formula, space group, system, theory, remark, work function [eV]
Cr4InAlC2, P-6m2, "(11-20) surface, 4.3 Å film", DFT-PBEsol, -, 4.13
ordered Mg₀.₂₅Zn₀.₇₅Rh (112̄0) surface, R3̄m, 10.6 Å thick layer, DFT-r2SCAN, -, 4.67
Sc₂TiRu₃Si₃ (010) surface, Amm2, 17.4 Å thick layer, DFT-HSE06, -, 3.89
PdCu₅Zn₆ (010) surface, Cmmm, 17.2 Å thick layer, HISS, -, 4.38
Hf₄ZrC₂N₃ (110) surface, C2/m, 9.1 Å thick layer, DFT-PBEsol, -, 3.88
Ca₂PdAl₃ (101̄0) surface, P6₃/mmc, 14.5 Å thick layer, DFT-PBEsol, -, 2.99
VHf₃NbC₅, -, "(010)-oriented slab, about 9 Å thick, orientation given in the ordered crystal's axes, with titanium in place of the outermost niobium", DFT-PBEsol, -, 4.02
Zr₈Cu (001) surface, I4/mmm, 4.2 Å thick layer, r2SCAN+D3(BJ), -, 3.68
ZrTiCoPd, -, "(110) film, about 8 Å thick (on the ordered crystal's own axes)", DFT-HSE06, -, 3.84
YAuCuSi2, I-4m2, "(100) surface, 10.1 Å film", r2SCAN+SOC, -, 4.22
NbRhNi (100) surface, Amm2, 17.3 Å thick layer, DFT-PBEsol, -, 4.54
Y₅Ru₄Ga (110) surface, P4/mmm, 9.6 Å thick layer, DFT-HSE06, -, 3.49
KMnTe2, I-4m2, "(100) surface, 10.7 Å film", DFT-PBEsol, -, 3.60
Pd₃NiCu₂ (110) surface, P4/mmm, 8.3 Å thick layer, HISS, "doubtful: the cells may be in different spin or electronic states, so their differences needn't come from the stated change", 4.93
La₂NiGaSi₂ (100) surface, Imm2, 4.1 Å thick layer, DFT-PBEsol, -, 2.82
YFe2GeP, I4mm, "(100) surface, 7.7 Å film", SOGGA, doubtful, 4.21
FeIrGa (101̄0) surface, P6̄2m, 4.1 Å thick layer, DFT-PBEsol, -, 4.86
RhPd₅ (101) surface, P4/mmm, 8.0 Å thick layer, DFT-PBEsol, -, 5.00
ZrCo₄Ge₆ (001) surface, I4̄2m, 12.8 Å thick layer, r2SCAN+rVV10, -, 5.13
ZrAg₂ (100) surface, I4/mmm, 8.8 Å thick layer, r2SCAN+SOC, -, 3.93
VPd₇ (100) surface, I4/mmm, 7.7 Å thick layer, DFT-PBEsol, -, 5.03
CoNiCuAl, F-43m, "(110) surface, 4.0 Å film", r2SCAN+SOC, doubtful, 4.61
CoNi₄ (101) surface, I4/m, 8.8 Å thick layer, DFT-HSE06, -, 4.08
TaAs₂ (110) surface, I4/mmm, 9.6 Å thick layer, DFT-PBEsol, -, 4.29